Calculated properties

r2SCAN + spin-orbit coupling predicts that holes in RbV3O8 (space group P2_1/m, monoclinic) (remark: The holes are so heavy that they may hop rather than move in bands, which the calculation assumes) has a Seebeck coefficient at 900 K (doping 1e+18 per cm³) of 842 μV/K, a Seebeck coefficient at 900 K (doping 1e+19 per cm³) of 644 μV/K, a Seebeck coefficient at 900 K (doping 1e+20 per cm³) of 446 μV/K and a Seebeck coefficient at 900 K (doping 1e+21 per cm³) of 247 μV/K.

r2SCAN + spin-orbit coupling predicts that holes in silver diphosphide (AgP2) (space group P2_1/c, monoclinic) (remark: The undoped crystal's own electrons and holes change the coefficient by 10 μV/K or more up to 10¹⁸ per cm³ at 900 K, and the second set's often at heavier doping and lower temperature too. Those values hang on the gap, and on giving electrons and holes the same relaxation time. r2SCAN usually makes a gap too narrow. HSE06 gives these bands a gap of 1.23 eV) has a Seebeck coefficient at 900 K (doping 1e+18 per cm³) of 418 μV/K, a Seebeck coefficient at 900 K (doping 1e+19 per cm³) of 410 μV/K, a Seebeck coefficient at 900 K (doping 1e+20 per cm³) of 239 μV/K and a Seebeck coefficient at 900 K (doping 1e+21 per cm³) of 113 μV/K.

r2SCAN + spin-orbit coupling predicts that holes in Ba3Ge2B6O16 (space group P-1) (remark: The holes are so heavy that they may hop rather than move in bands, which the calculation assumes) has a Seebeck coefficient at 900 K (doping 1e+18 per cm³) of 798 μV/K, a Seebeck coefficient at 900 K (doping 1e+19 per cm³) of 599 μV/K, a Seebeck coefficient at 900 K (doping 1e+20 per cm³) of 400 μV/K and a Seebeck coefficient at 900 K (doping 1e+21 per cm³) of 199 μV/K.

HSE06 + spin-orbit coupling gives holes in anti-Ruddlesden-Popper Sr4Sb2O (space group I4/mmm, tetragonal) a Seebeck coefficient at 900 K (doping 1e+18 per cm³) of 602 μV/K, a Seebeck coefficient at 900 K (doping 1e+19 per cm³) of 405 μV/K, a Seebeck coefficient at 900 K (doping 1e+20 per cm³) of 216 μV/K and a Seebeck coefficient at 900 K (doping 1e+21 per cm³) of 68 μV/K.

HSE06 + spin-orbit coupling gives holes in Na3MgHP2O8 (space group P-1, triclinic) a Seebeck coefficient at 900 K (doping 1e+18 per cm³) of 818 μV/K, a Seebeck coefficient at 900 K (doping 1e+19 per cm³) of 619 μV/K, a Seebeck coefficient at 900 K (doping 1e+20 per cm³) of 421 μV/K and a Seebeck coefficient at 900 K (doping 1e+21 per cm³) of 225 μV/K.

r2SCAN + spin-orbit coupling predicts that negative charge carriers (e⁻) in Rb6AlSb3 (space group P2_1/m, monoclinic) (remark: The undoped crystal's own electrons and holes change the coefficient by 10 μV/K or more up to 10¹⁸ per cm³ at 900 K, and the second set's often at heavier doping and lower temperature too. Those values hang on the gap, and on giving electrons and holes the same relaxation time. r2SCAN usually makes a gap too narrow. HSE06 gives these bands a gap of 0.89 eV) has a Seebeck coefficient at 900 K (doping 1e+18 per cm³) of -436 μV/K, a Seebeck coefficient at 900 K (doping 1e+19 per cm³) of -323 μV/K, a Seebeck coefficient at 900 K (doping 1e+20 per cm³) of -169 μV/K and a Seebeck coefficient at 900 K (doping 1e+21 per cm³) of -53 μV/K.

r2SCAN + spin-orbit coupling gives negative charge carriers (e⁻) in strontium hexafluorosilicate (SrSiF6) (space group R-3m, rhombohedral) a Seebeck coefficient at 900 K (doping 1e+18 per cm³) of -550 μV/K, a Seebeck coefficient at 900 K (doping 1e+19 per cm³) of -353 μV/K and a Seebeck coefficient at 900 K (doping 1e+20 per cm³) of -168 μV/K.

HSE06 + spin-orbit coupling predicts that negative charge carriers (e⁻) in Li7TaO6 (space group R3, rhombohedral) has a Seebeck coefficient at 900 K (doping 1e+18 per cm³) of -853 μV/K, a Seebeck coefficient at 900 K (doping 1e+19 per cm³) of -654 μV/K, a Seebeck coefficient at 900 K (doping 1e+20 per cm³) of -456 μV/K and a Seebeck coefficient at 900 K (doping 1e+21 per cm³) of -255 μV/K.